Calculated properties

Formula, Space group, Case, Theory, Remark, Result
amorphous indium-gallium oxide (1:5 In:Ga), -, "Ga atom (neighbours O at 1.84, 1.89, 1.91 and 2.02 Å; nearest metal Ga at 3.15 Å; 5.85 Å from the defect) at an O vacancy holding one H (charge 0; as H on metal; the missing O was bonded to 1 In and 2 Ga; nearest metals Ga at 1.9 Å, In at 2.2 Å, Ga at 2.3 Å, Ga at 3.1 Å and Ga at 3.5 Å)", r2SCAN, not checked against measurements; a learned potential made the glass; this method's Ga and In couplings were 30 to 70% too small in two measured radicals; the isotropic part lacks core polarization; this form is never the stable one in HSE06, isotropic ⁶⁹Ga hyperfine coupling 108 MHz; principal ⁶⁹Ga hyperfine value (smallest in size) 104 MHz; principal ⁶⁹Ga hyperfine value (middle in size) 104 MHz; principal ⁶⁹Ga hyperfine value (largest in size) 116 MHz
the reaction ScCp2Cl* + H* → ScCpCl* + CpH* on Al/Sc-terminated Al3Sc(111) precovered with 10.3 H per nm², -, 2.03 nm² cell, harmonic transition-state theory on r²SCAN+rVV10//rev-vdW-DF2, "the same calculation in rev-vdW-DF2 missed its lab check on clean surfaces' barriers; only an estimate, as no saddle converged; may be too fast, as any rise to the separated fragments isn't counted", "log10 of the forward rate constant in s⁻¹ (200 °C, per site at unit coverages) -3.5; log10 of the forward rate constant in s⁻¹ (300 °C, per site at unit coverages) -0.7; log10 of the forward rate constant in s⁻¹ (400 °C, per site at unit coverages) 1.3"
diffusion of Pd along the Σ11 (113)[1-10] symmetric tilt GB in fcc Ir, -, -, RPBE, the same calculation in r2SCAN missed its lab check, "activation energy including any defect formation (along [1-10]) 2.53 eV; activation energy including any defect formation (along [33-2]) 3.50 eV; activation energy in the easiest direction minus the bulk's -1.38 eV; activation energy in the easiest direction minus the bulk's, plus the segregation energy -1.61 eV"
"RhCl(CO)2 adsorbed on (110)-oriented, Al/Rh-terminated RhAl after prior adsorption of 4.0 C2H5 per nm²", -, 1.01 nm² surface supercell, optB88-vdW//rev-vdW-DF2, the same calculation in rev-vdW-DF2 missed its lab check on clean surfaces; an adsorbed state may be short-lived; it may split as it lands, change in adsorption energy from the clean surface (positive if weaker) 0.28 eV
single W adatom on F-terminated Si(111) (one F per surface Si atom), -, -, rev-vdW-DF2, "the same calculation in r2SCAN+rVV10 missed its lab check on barriers; the adatom is metastable, as it's lower once it enters or rearranges the surface; it may sink or react before it hops; assumes that the spin changes freely along the path; an idealized termination", hopping diffusion barrier in the easiest direction 1.935 eV
amorphous indium gallium zinc oxide with an atomic ratio of In:Ga:Zn = 3:1:1, -, "In atom (bonded to 5 O; 3.56 Å from the defect) at interstitial H (charge -1; as H on metal; nearest metals In at 1.8 Å, In at 2.0 Å, Ga at 3.2 Å, Zn at 3.3 Å and Ga at 3.5 Å)", r2SCAN, "such values missed their lab check, which had only other elements; a learned potential made the glass; usually not the lowest form at this charge", quadrupole coupling C_Q of ¹¹⁵In 233 MHz; field-gradient asymmetry η 0.24
α-cristobalite SiO2(101) surface with 2.4 OSi(CH3)3 and 2.4 OH groups per nm², -, "C atom (in a molecule with no bond to the surface; bonded to 2 H, N and C) of intact adsorbed (3-aminopropyl)triethoxysilane, coverage 0.61 × 10¹⁴ cm⁻²", r²SCAN on r²SCAN+rVV10 geometries, one of several forms of this termination, "Bader charge of C (ground state) 0.39 e; Bader charge of C (with the core hole, counting its charge) -0.73 e; adsorbate's gain of Bader electrons with the core hole (which overstates the charge transfer) 0.09"
"SiH2I2 on N(CH3)2-covered, Si-terminated TaSi2(10-12) (N(CH3)2 coverage 3.9 nm⁻²)", -, 1.53 nm² surface supercell, optB88-vdW//rev-vdW-DF2, the same calculation in rev-vdW-DF2 missed its lab check on clean surfaces; an adsorbed state may be short-lived; it may split as it lands, adsorption energy (negative if bound) -0.54 eV
4H-SiC, -, "Al on the Si site neighboring P on the Si site (Al_Si–P_Si), 4H polytype, charge 0, C1 symmetry, atom: the defect's P, with 4 C as neighbours", RPBE at r²SCAN's lattice, -, "single-atom (Einstein) wavenumber (stiffest axis, with all other atoms held) 534 cm-1"
"Ti(CH3)Cl3(ads) → Ti(CH3)Cl2(ads) + Cl(ads) on Al-terminated Al3Ti(110), CH3CH(CH2)CH3-precovered at 3.6 nm⁻²", -, 1.4 nm² surface supercell, harmonic transition-state theory on RPBE//rev-vdW-DF2, "the barrier may be too high, as the path starts above the reactants' lowest state; DFT didn't follow the whole path; may be too fast, as any rise to the separated fragments isn't counted; the reactant is unbound in this method, so this means little", log10 of the forward rate constant in s⁻¹ (200 °C) -12.1; log10 of the forward rate constant in s⁻¹ (300 °C) -8.0; log10 of the forward rate constant in s⁻¹ (400 °C) -5.1
amorphous indium-gallium oxide (1:2 In:Ga), -, "O atom (bonded to 1 In and 2 Ga; 2.91 Å from the defect) (the lower in coupling of 2 such) at an O vacancy (charge 0; the missing O was bonded to 1 In and 2 Ga; nearest metals Ga at 1.5 Å, In at 1.5 Å, Ga at 2.5 Å, Ga at 3.3 Å and In at 3.4 Å)", HSE06 on r²SCAN geometries, such values missed their lab check; a learned potential made the glass, quadrupole coupling C_Q of ¹⁷O -4.50 MHz
second transition state in the aqueous oxidation of the Si-H bond of Si(SiH3)F2-H (a cluster model of silicon) by H2SO5, -, "3 further explicit waters, etchant at 1 mol/L, its parts already together, multistep oxidation; at this point: H-O forms, Si-H breaks, O-O breaks and H transfer", B3LYP-D4/C-PCM, -, Si-H distance (bond to the leaving group) 1.576 Å; magnitude of the imaginary frequency 478 cm-1
borosilicate glass (BSG) with 4 B atoms per 15 Si atoms (Si30B8O72 cell), -, "one H2O molecule, at one cell's bottleneck, in a ring of 8 Si, 2 B and 10 O atoms, centred 2.24 Å from the nearest atom of the undisturbed glass, closest contact H to O 2.07 Å, at the transition state", r²SCAN+rVV10, the glass is a bond-switching model, harmonic wavenumber of the guest with the glass held still (7th highest mode) 230 cm-1; harmonic wavenumber of the guest with the glass held still (8th highest mode) 100 cm-1
bare Ag(111) surface, -, "ordered monolayer of the carboxylic acid C7HF5O2 (R-COOH → RCOO* + ½ H2, R = pentafluorophenyl), packing density 2.78 molecules/nm², 1 per supercell", r²SCAN+rVV10 on rev-vdW-DF2 geometries, this kind of calculation missed its lab check; such changes were mostly too negative, change in work function on coating 0.74 eV
heavily doped ZnSe (F-43m) with 3.12% substitution of Se by Br ([Br] = 6.9×10²⁰ cm⁻³), -, "non-SOC calculation, ordered array of neutral impurities, host at its undoped r2SCAN lattice constants", HSE06 on r²SCAN geometries, not checked against measurements, "band velocity relative to the undoped band's (corrected for the array's band folding, at the Fermi surface) 1; spectral weight kept by the unfolded band (at the Fermi surface) 97 %; share of the band on Br (at the Fermi surface) 2.0 %; share of the band on the replaced atom before doping (at the Fermi surface) 1.8 %"
"aqueous WO2(OH)-OWO2OH + HF2⁻ reaction (W–O cleavage, WO3 cluster model)", -, "microsolvated with 1 extra explicit H₂O, c(etchant) = 1 mol L⁻¹, new group adds to the metal first", LC-ωPBE-D3(BJ)/SMD//B3LYP-D4, "this method missed its lab check; the vibrations don't confirm a saddle; includes the metal's uptake of water; the metal may hold too few waters; with so few waters the separated reactants lie too high, so the etchant seems too reactive; forms with a further bridge, which can be much lower, were left out", "Gibbs energy of the first transition state relative to the separated reactants (W-F forms and H transfer, 25 °C) -0.7 kJ/mol"
"fluorinated monoclinic ZrO2(-111), with 18.0 F per nm²", -, "ligand transfer F* + SiCl4 → Cl* + SiFCl3, which hands Cl to a top Zr atom (originally bonded to 5 F and 3 O; already with 1 Cl in place of as many F), 1.33 nm² cell", transition-state theory on HSE06-D3(BJ)//r²SCAN+rVV10, "r2SCAN+rVV10 missed its lab check on barriers; a higher saddle may lie on the way; the products lie above the transition state; the starting surface has a lower form; the surface is metastable, as it has a lower form", "log10 of the rate of crossing the barrier in s⁻¹ (from the gas at 1 Torr, per free site, 150 °C) -7.6; log10 of the rate of crossing the barrier in s⁻¹ (from the gas at 1 Torr, per free site, 250 °C) -6.1; log10 of the rate of crossing the barrier in s⁻¹ (from the gas at 1 Torr, per free site, 350 °C) -5.0; log10 of the rate constant of crossing the barrier in s⁻¹ (from the adsorbed state, 150 °C) -3.1; log10 of the rate constant of crossing the barrier in s⁻¹ (from the adsorbed state, 250 °C) -0.5; log10 of the rate constant of crossing the barrier in s⁻¹ (from the adsorbed state, 350 °C) 1.4"
an O vacancy in amorphous In-Sn-Zn oxide (In:Sn:Zn = 3:1:2), -, "Fermi level at the conduction band minimum, against ½O2", HSE06 (relaxed in HSE06), a learned potential made the glass; not checked against measurements, standard deviation over sites of the formation energy (charge +2) 0.53 eV
B at the grain boundary of a Σ13 (510)[001] symmetric tilt bicrystal of bcc W, -, "interstitial dopant, areal concentration 1.3×10¹⁸ m⁻²", r2SCAN, -, "shortest B-W distance 2.36 Å; Bader charge of the B solute -1.18 e; expansion normal to the boundary, relative to the clean one 0.04 Å"
O vacancy with added N near the amorphous Al2O3/amorphous InGaZnO4 interface, -, "a-Al2O3 side of interface 2, d = 1.4 Å", TASK, one site in one model; a metastable level in HSE06; the passivant doesn't stay bonded at the defect; includes a wider rearrangement of the stack; an unsure charge correction; the same calculation in HSE06 missed its lab check, transition level above valence band of amorphous InGaZnO4 (+4/+3) 2.11 eV
ZrC, Fm-3m, "Pt migration by the vacancy mechanism, on C's site, paired with a vacancy of C", RPBE on r²SCAN geometries, the same calculation in r2SCAN missed its lab check, activation energy of diffusion at a fixed vacancy concentration 2.92 eV
Ni(CH2CHCH2)2* dissociation to Ni(CH2CHCH2)(CH2CHCH)* and H* on the Al/Ni-terminated NiAl(110) surface at a preadsorbed C2H5 coverage of 5.3 nm⁻², -, 0.94 nm² surface supercell, rev-vdW-DF2, "this method missed its lab check on clean surfaces' barriers; the layer has a lower arrangement that the search missed; the layer rearranges into a higher form than its reference, and a lower one may exist; it binds differently on the clean surface", "energy of the transition state less that on the clean surface, both relative to the gas 1.52 eV"
gaseous SiMe(OH)2, -, name: dihydroxo(methyl)silicon, binary-encounter-Bethe (BEB) theory on G0W0 levels//ωB97X-D3(BJ), not checked against measurements, electron energy at the peak of the ionization cross section 78 eV
Al2MgO4 spinel, Fd-3m, Sr on the Al site (Sr_Al), DD-RSH-CAM, a lower state may be missing; a further charge may be stable; this method missed its lab check, highest stable charge 1 e; lowest stable charge -1 e